Formula	Symmetry	Case	Method	Result
SnInTi4C2	No. 187	(11-20) surface plane, 6.2 Å thick	DFT (r2SCAN)	mean nearest-neighbor separation 2.251 Å; film thickness (nucleus to nucleus) 5.009 Å; min. internuclear distance 1.989 Å
Sn2In3RhLa3	No. 189	(10-10) surface plane, 19.9 Å thick	DFT (r2SCAN)	mean nearest-neighbor separation 2.965 Å; film thickness (nucleus to nucleus) 18.35 Å; min. internuclear distance 2.822 Å
Rh2Ni3	-	(0001) film, about 10 Å thick ({111} on the underlying cubic axes), with Pt for the outermost Ni	DFT (PBEsol)	mean nearest-neighbor separation 2.543 Å; thickness between the outermost atoms 8.727 Å; shortest interatomic distance between a substituted site and the remainder of the film 2.778 Å
IrMoZrHf	No. 216	(110) surface plane, 9.2 Å thick	DFT (r2SCAN)	mean nearest-neighbor separation 2.763 Å; film thickness (nucleus to nucleus) 6.960 Å; min. internuclear distance 2.697 Å
Ga2TiF8	No. 12	(010) surface plane, 6.9 Å thick	hybrid DFT (HSE06)	mean nearest-neighbor separation 1.838 Å; film thickness (nucleus to nucleus) 6.052 Å; min. internuclear distance 1.735 Å
PtTaSe2Te2	No. 6	sheet, 1 monolayer	r2SCAN+D3(BJ)	mean nearest-neighbor separation 2.588 Å; thickness between the outermost atoms 3.655 Å; a-axis length 3.670 Å; length of lattice vector b 6.211 Å
Ga3In	No. 139	(100) surface plane, 4.1 Å thick	DFT (r2SCAN)	mean nearest-neighbor separation 2.761 Å; film thickness (nucleus to nucleus) 4.294 Å; min. internuclear distance 2.611 Å
Al3In2P3As2	No. 8	(010) surface plane, 6.1 Å thick	hybrid DFT (HSE06)	mean nearest-neighbor separation 2.409 Å; film thickness (nucleus to nucleus) 4.771 Å; min. internuclear distance 2.319 Å